formula, space group, method, result
LaCo2Al, Pmma, r2SCAN, V/N 18.6 Å³/atom
NiSiP, "F4̄3m, No. 216", r2SCAN, magnetic moment per atom 0.00 μB per atom
CsSc₄Zr₃N₈, "R3̄m, No. 166", r2SCAN, bulk modulus K 176 GPa
Li7CuHf4O12, P2, HSE06, calculated band gap with SOC 3.88 eV
gallium vanadate, "Cmcm, No. 63", r2SCAN, E_ST(h⁺) 0.16 eV; depth of the in-gap state of the self-trapped hole 0.94 eV
(AsH₃)(H₂S)₇(As₄S₄)₄, "P1, No. 1", "r²SCAN+rVV10, without spin-orbit coupling, at 300 K", electron DOS mass 3.19 m0; hole DOS mass 3.73 m0
MgGa3SnP5, P1, r2SCAN, formation enthalpy -0.46 eV/atom
Sr₂MgRuSi₂, "P4/nmm, No. 129", "r²SCAN, harmonic", lowest zone-center optical phonon frequency from r2SCAN (imaginary modes shown as negative) 49 cm⁻¹; highest Γ-point phonon frequency without LO-TO splitting (r2SCAN) 333 cm⁻¹; lowest phonon frequency at cell-doubling wave vectors from r2SCAN (negative values denote imaginary modes) 27 cm⁻¹; most negative vibrational frequency with the r2SCAN meta-GGA (0 if all frequencies are real) 0 cm⁻¹; highest frequency in the r²SCAN phonon dispersion 372 cm⁻¹; mean vibrational frequency from the r²SCAN functional 191 cm⁻¹
K₂Li₄SrGe₂₄P₂₄, "P4/m, No. 83", r²SCAN+rVV10, formation enthalpy -0.20 eV/atom
SrCaAlSbO₆, "Pc, No. 7", r2SCAN, crystallographic density D_x 5.42 g/cm^3; atomization energy per atom 5.48 eV/atom
Os₂GaAl₃, "C2, No. 5", r2SCAN, high-frequency dielectric constant ε_∞ (r2SCAN) 18.71
Mg₃Mo₂Al₁₈, "Fd3̄m, No. 227", r2SCAN, bulk modulus K 98 GPa